Computed values

formula & symmetry & system & theory & result \\
\hline
NiCdF6 & R-3 & +2% uniaxial strain along [0001], other dimensions held & MN12-SX & calculated direct gap E$_g$,dir 4.350 eV \\
Co3Ni2Cu2 & C2/m & - & DFT (PBEsol) & magnetic moment 0.8 Bohr magnetons per atom \\
AgPdSn & F-43m, No. 216 & - & rSCAN & mean density of states in a window of roughly ±0.2 eV centred on E$_F$ 0.416 states/eV per atom; mean carrier speed at the Fermi energy 10.64 10⁵ m/s \\
BaRuGeO$_6$ & P312, No. 149 & - & PBEsol+SOC & calculated energy gap 0.0 eV \\
Ga$_5$SiTe$_4$ & I4/m, No. 87 & - & DFT (r2SCAN) & ρ 5.608 g cm⁻³; mean nearest-neighbor separation 2.592 Å; a-axis length 10.21 Å; lattice parameter c 5.036 Å; avg. NN distance at the Ga site (6 neighbors) 2.973 Å \\
ZrCoNi & Cmcm & - & DFT (PBEsol) & calculated energy gap 0.0 eV \\
Cu$_9$Zn$_2$ & C2/m, No. 12 & - & vdW-DF-cx & mean density of states in a window of roughly ±0.4 eV centred on E$_F$ 0.285 states/eV per atom \\
Pt$_2$Al$_3$ & P-3m1, No. 164 & - & TM & V/N 16 Å3/atom \\
InGa2BP4 & P1 & - & DFT (r2SCAN) & V/N 19 Å3/atom \\
Pt$_2$ZnGe$_2$ & P-3m1, No. 164 & under 4 GPa pressure & rVV10 & mean density of states in a window of roughly ±0.2 eV centred on E$_F$ 0.421 states/eV per atom \\
Ni2S & Cmcm & - & rVV10 & V/N 15 Å3/atom \\
CsLiZrF$_6$ & P312, No. 149 & - & DFT (PBEsol) & calculated direct gap E$_g$,dir 7.019 eV \\